DFT results

Compound  Case  Theory  Remark  q_Bader(Ti) [e]  net Bader charge of all ligands [e]  Outward displacement of the Ti atom [Å]  Shortest bond length between the Ti atom and the surface [Å]  Number of surface bonds retained by the Ti atom
clean anatase TiO2 (101) slab  top Ti atom (originally bonded to 5 O) carrying 4 tfac (the surface has 4 H on its O atoms; tfac = trifluoroacetylacetonate), surface area of 1.55 nm² per cell  r2SCAN+rVV10  a state may be metastable; crowded by its periodic images  2.36  -2.59  2.80  1.74  1